[HSE06 on r2SCAN geometries] amorphous InGaZnO₄, O atom (bonded to 2 In, 1 Ga and 1 Zn; 3.22 Å from the defect) at interstitial H (charge +1; as a hydroxyl; nearest metals In at 2.6 Å, In at 2.7 Å, Ga at 3.0 Å, Ga at 3.0 Å and Zn at 3.4 Å) (remark: such values missed their lab check; a learned potential made the glass): electric quadrupole coupling constant C_Q of the O-17 nucleus = 2.89 MHz